First-principles data

At the CCSD(T)//ωB97X-D3(BJ) level, gas-phase dissociative attachment (e + SiCl₂(OH)₂ → OH + SiCl₂(OH)⁻) (remark: not checked against measurements) shows a minimum energy thermochemically required for the reaction at 0 K of 3.14 eV.

According to ωB97M-V//ωB97X-D3(BJ), the gas-phase dissociative electron attachment e⁻ + W(CO)4(PF3) → W(CO)4⁻ + PF3 (remark: not checked against measurements) has a minimum energy thermochemically required for the reaction at 0 K of -0.08 eV.

According to PBE0-D3(BJ)//ωB97X-D3(BJ), SiH₂⁺ formation from gas-phase SiH₂Cl (e⁻ + SiH₂Cl → SiH₂⁺ + Cl + 2e⁻) (remark: not checked against measurements) has a minimum energy thermochemically required for the reaction at 0 K of 12.81 eV.

At the CCSD(T)//ωB97X-D3(BJ) level, the gas-phase dissociative electron attachment e⁻ + NMe → N + CH3⁻ (remark: not checked against measurements) shows a minimum energy thermochemically required for the reaction at 0 K of 2.95 eV.

According to r2SCAN-D4//ωB97X-D3(BJ), the gas-phase ion-pair formation e⁻ + Ir(Me-amd)(cod) → Ir(Me-amd)⁻ (rearranged) + cod⁺ + e⁻ (Me-amd: N,N'-dimethylacetamidinato, cod: 1,5-cyclooctadiene) (remark: not checked against measurements; includes a large, rough spin-orbit shift) has a minimum energy thermochemically required for the reaction at 0 K of 12.54 eV.

At the r2SCAN-D4//ωB97X-D3(BJ) level, the gas-phase dissociative electron attachment e⁻ + GeMe2F → GeMe2⁻ + F (remark: not checked against measurements) shows a minimum energy thermochemically required for the reaction at 0 K of 3.86 eV.

According to PBE0-D3(BJ)//ωB97X-D3(BJ), the gas-phase dissociative ionization e⁻ + SnMe2(OMe) → SnMe2 + OCH3⁺ (rearranged) + 2 e⁻ (remark: not checked against measurements) has a minimum energy thermochemically required for the reaction at 0 K of 9.53 eV.

According to CCSD(T)//ωB97X-D3(BJ), the gas-phase dissociative electron attachment e⁻ + Ge(NMe2) → Ge + NMe2⁻ (remark: not checked against measurements; an atom's spin-orbit lowering may be too small) has a minimum energy thermochemically required for the reaction at 0 K of 2.72 eV.

According to B2GP-PLYP-D3(BJ)//ωB97X-D3(BJ), the electron-induced loss of a singly charged fluorine cation from gas-phase MnOF leaving neutral MnO and 2 free electrons (remark: not checked against measurements) has a minimum energy thermochemically required for the reaction at 0 K of 22.43 eV.

At the CCSD(T)//ωB97X-D3(BJ) level, the EI fragmentation InCl(AsH₃) + e⁻ → [AsH₃]⁺ + InCl + 2e⁻ (gas phase) (remark: not checked against measurements) shows a minimum energy thermochemically required for the reaction at 0 K of 9.82 eV.

According to CCSD(T)//ωB97X-D3(BJ), the gas-phase dissociative electron attachment e⁻ + SiPh(OMe) → SiPh⁻ + OCH3 (remark: not checked against measurements) has a minimum energy thermochemically required for the reaction at 0 K of 3.50 eV.

According to PBE0-D3(BJ)//ωB97X-D3(BJ), the gas-phase dissociative electron attachment e⁻ + In(NHMe)3 → In(NHMe)2⁻ + NHMe (remark: not checked against measurements) has a minimum energy thermochemically required for the reaction at 0 K of 0.70 eV.

At the CCSD(T)//ωB97X-D3(BJ) level, the gas-phase dissociative ionization e⁻ + MgCl(NMe2) → Mg(NMe2)⁺ + Cl + 2 e⁻ (remark: not checked against measurements; a ground state's spin is unsure) shows a minimum energy thermochemically required for the reaction at 0 K of 11.82 eV.

According to B2GP-PLYP-D3(BJ)//ωB97X-D3(BJ), the gas-phase dissociative electron attachment e⁻ + SH(OiPr) → S(OiPr) + H⁻ (remark: not checked against measurements) has a minimum energy thermochemically required for the reaction at 0 K of 2.59 eV.

At the CCSD(T)//ωB97X-D3(BJ) level, the gas-phase dissociative ionization e⁻ + TeH(tBu) → TeH + tBu⁺ + 2 e⁻ (remark: not checked against measurements) shows a minimum energy thermochemically required for the reaction at 0 K of 8.84 eV.

According to CCSD(T)//ωB97X-D3(BJ), the gas-phase dissociative electron attachment e⁻ + C2H3F → CH2=CF⁻ + H (parent molecule: fluoroethylene) (remark: not checked against measurements) has a minimum energy thermochemically required for the reaction at 0 K of 3.27 eV.